Calculated properties

1. IrH(CO)3* + H* -> Ir(CO)3* + H2* on Ir (111): rev-vdW-DF2 (remark: a lower path, on which other bonds change too, may exist) transition-state Ir–H bond length for the bond being broken 2.85 Å, H–H distance at the transition state (forming bond) 0.77 Å, ν_imag of the transition state (magnitude, slab frozen) 360 cm-1, net QTAIM charge on the adsorbate in the transition state -0.01 e, ZPE(TS) − ZPE(reactant state) -0.06 eV